First-principles data

Formula & Symmetry & Functional & Remark & Result \\
\hline
KSnS$_{3}$ & #2 & G0W0 with the Bethe-Salpeter equation (from r2SCAN) & - & lowest direct exciton energy (G0W0+BSE) 2.38 eV; lowest singlet exciton binding energy based on G0W0 quasiparticle energies 0.592 eV \\
Ca$_{2}$ZnO$_{3}$ & #36 & G0W0 with the Bethe-Salpeter equation (from r2SCAN) & - & lowest direct exciton energy (G0W0+BSE) 4.37 eV; lowest singlet exciton binding energy based on G0W0 quasiparticle energies 0.418 eV \\
GeSeS & I212121 & G0W0 with the Bethe-Salpeter equation (from r2SCAN) & - & lowest direct exciton energy (G0W0+BSE) 3.20 eV; theoretical binding energy of the exciton associated with the optical gap 0.30 eV \\
AlTaO$_{4}$ & #12 & G0W0 with the Bethe-Salpeter equation (from r2SCAN) & - & lowest direct exciton energy (G0W0+BSE) 5.71 eV; theoretical binding energy of the exciton associated with the optical gap 1.35 eV \\
Li$_{3}$SbO$_{4}$ & #13 & G0W0 with the Bethe-Salpeter equation (from r2SCAN) & - & lowest direct exciton energy (G0W0+BSE) 5.56 eV; lowest singlet exciton binding energy based on G0W0 quasiparticle energies 0.77 eV \\
BaGa$_{2}$SiS$_{6}$ & #1 & G0W0 with the Bethe-Salpeter equation (from r2SCAN) & - & lowest direct exciton energy (G0W0+BSE) 4.35 eV; theoretical binding energy of the exciton associated with the optical gap 0.28 eV \\
Li$_{2}$B$_{2}$Se$_{5}$ & #15 & G0W0 with the Wannier-Mott model (from r2SCAN) & with the binding by the Wannier-Mott model & lowest direct exciton energy (G0W0+BSE) 2.99 eV \\
Mg2CdO3 & P-3m1 & G0W0 with the Bethe-Salpeter equation (from r2SCAN) & - & lowest direct exciton energy (G0W0+BSE) 4.15 eV; theoretical binding energy of the exciton associated with the optical gap 0.35 eV \\
SrWN3 & P1 & G0W0 with the Bethe-Salpeter equation (from r2SCAN) & - & lowest direct exciton energy (G0W0+BSE) 1.96 eV; lowest singlet exciton binding energy based on G0W0 quasiparticle energies 0.264 eV \\
Sr$_{2}$Hf$_{3}$O$_{8}$ & #12 & G0W0 with the Bethe-Salpeter equation (from r2SCAN) & - & lowest direct exciton energy (G0W0+BSE) 6.03 eV; theoretical binding energy of the exciton associated with the optical gap 0.93 eV \\
HgMoO$_{4}$ & #15 & G0W0 with the Bethe-Salpeter equation (from r2SCAN) & - & lowest direct exciton energy (G0W0+BSE) 3.71 eV; theoretical binding energy of the exciton associated with the optical gap 0.53 eV \\
BaAl$_{2}$GeS$_{6}$ & #1 & G0W0 with the Bethe-Salpeter equation (from r2SCAN) & - & lowest direct exciton energy (G0W0+BSE) 4.11 eV; theoretical binding energy of the exciton associated with the optical gap 0.61 eV \\
Li$_{2}$Ta$_{4}$O$_{11}$ & #167 & G0W0 with the Bethe-Salpeter equation (from r2SCAN) & - & lowest direct exciton energy (G0W0+BSE) 4.91 eV; theoretical binding energy of the exciton associated with the optical gap 0.64 eV \\
La$_{3}$InO$_{6}$ & #36 & G0W0 with the Bethe-Salpeter equation (from r2SCAN) & - & lowest direct exciton energy (G0W0+BSE) 4.44 eV; theoretical binding energy of the exciton associated with the optical gap 0.41 eV \\
scheelite ZrGeO$_{4}$ & - & G0W0 with the Bethe-Salpeter equation (from r2SCAN) & - & lowest direct exciton energy (G0W0+BSE) 5.78 eV; theoretical binding energy of the exciton associated with the optical gap 0.70 eV \\
C14H12O3N4 & P21 & G0W0 with the Bethe-Salpeter equation (from r2SCAN) & - & lowest direct exciton energy (G0W0+BSE) 2.58 eV; theoretical binding energy of the exciton associated with the optical gap 1.33 eV; lowest singlet exciton binding energy based on G0W0 quasiparticle energies 1.33 eV \\
CaAlSiH & P3m1 & G0W0 with the Wannier-Mott model (from r2SCAN) & with the binding by the Wannier-Mott model & lowest direct exciton energy (G0W0+BSE) 1.82 eV \\
LiSnSe2 & Cm & G0W0 with the Wannier-Mott model (from r2SCAN) & with the binding by the Wannier-Mott model & lowest direct exciton energy (G0W0+BSE) 2.50 eV \\
TlDyS$_{2}$ & #166 & G0W0 with the Wannier-Mott model (from r2SCAN) & with the binding by the Wannier-Mott model & lowest direct exciton energy (G0W0+BSE) 3.65 eV \\
MgB$_{2}$O$_{4}$ & #15 & G0W0 with the Bethe-Salpeter equation (from r2SCAN) & - & lowest direct exciton energy (G0W0+BSE) 9.85 eV; theoretical binding energy of the exciton associated with the optical gap 0.83 eV \\